Computed values

DD-PBE0 on HSE06 geometries gives a missing O atom neighboring Al at the Ti position (VO–AlTi) in antiferrodistortive SrTiO3 (charge +2, spin 1/2, on the O site with 4 Sr and 2 Ti at a mean 2.49 Å, about C1 symmetry, nucleus: Sr with 11 O at 2.64 to 2.80 Å, 2.67 Å from the atom with the most spin) (remark: some of the distortion may be the host's own; the isotropic part lacks core polarization) an isotropic HFC of ⁸⁷Sr of 5.37 MHz and a ⁸⁷Sr anisotropic hyperfine coupling b (A∥ = a + 2b) of 0.38 MHz.